Computed values

c-elemental silicon, germanium–hydrogen defect pair (Ge_Si–H_i), -1 charge state, C_3v configuration by r²SCAN => bond length r(H–Si) at the defect centre (64-site cell, one-point Brillouin-zone sampling) 1.622 Å, total magnetic moment (spin contribution) 0 Bohr magnetons